| crystal | symmetry | theory | result |
|---|---|---|---|
| Fr4HfPo4 | I-42m | r2SCAN+rVV10 | nearest neighbours (Hf–Po) 2.80 Å; nearest neighbours (Fr–Po) 3.99 Å |
| Rh₂Zn₁₃ | No. 2 | r²SCAN | nearest neighbours (Zn–Zn) 2.49 Å; nearest neighbours (Rh–Zn) 2.55 Å |
| MgCu2Zn2 | R-3m | r²SCAN | nearest neighbours (Cu–Cu) 2.42 Å; nearest neighbours (Cu–Zn) 2.54 Å; nearest neighbours (Mg–Cu) 2.64 Å |
| MgNb3Ru4 | I4/mmm | r²SCAN | nearest neighbours (Nb–Ru) 2.69 Å; nearest neighbours (Mg–Ru) 2.72 Å |
| RaCe2S3 | P-3m1 | r2SCAN+rVV10 | nearest neighbours (Ce–S) 2.91 Å; nearest neighbours (Ra–S) 3.21 Å |
| C₁₁H₁₀N₄O | No. 41 | r2SCAN+rVV10 | nearest neighbours (H–N) 1.03 Å; nearest neighbours (C–H) 1.08 Å; nearest neighbours (C–O) 1.23 Å; nearest neighbours (C–N) 1.34 Å |
| SrMg4Ge2 | P42/mnm | r²SCAN | nearest neighbours (Mg–Ge) 2.80 Å; nearest neighbours (Sr–Ge) 3.39 Å |
| Cs2NaErCl6 | Fm-3m | r2SCAN+rVV10 | nearest neighbours (Er–Cl) 2.59 Å; nearest neighbours (Na–Cl) 2.71 Å; nearest neighbours (Cs–Cl) 3.74 Å |
| Ca₃ScIn₄ | No. 123 | r²SCAN | nearest neighbours (Sc–In) 3.10 Å; nearest neighbours (Ca–In) 3.30 Å |
| Y₄TlIn₃ | No. 123 | r²SCAN | nearest neighbours (Y–In) 3.25 Å; nearest neighbours (Y–Tl) 3.27 Å |
| La₃GeS₂ | No. 164 | r2SCAN+rVV10 | nearest neighbours (La–S) 2.96 Å; nearest neighbours (La–Ge) 3.01 Å |
| MnPd₆Sb | No. 123 | r²SCAN | nearest neighbours (Pd–Pd) 2.75 Å; nearest neighbours (Mn–Pd) 2.79 Å; nearest neighbours (Pd–Sb) 2.79 Å |
| Tl3Pu2Br8 | C2/m | r2SCAN+U | nearest neighbours (Pu–Br) 2.89 Å; nearest neighbours (Tl–Br) 3.21 Å |
| AmOBr | P4/nmm | r²SCAN | nearest neighbours (Am–O) 2.32 Å; nearest neighbours (Am–Br) 3.22 Å |
| Sc₃Zr₃IrTe₂ | No. 189 | r²SCAN | nearest neighbours (Sc–Ir) 2.64 Å; nearest neighbours (Sc–Te) 3.00 Å; nearest neighbours (Zr–Te) 3.01 Å |
| Sc₃Zr₃RuBi₂ | No. 189 | r²SCAN | nearest neighbours (Sc–Ru) 2.66 Å; nearest neighbours (Zr–Ru) 3.04 Å; nearest neighbours (Sc–Bi) 3.05 Å |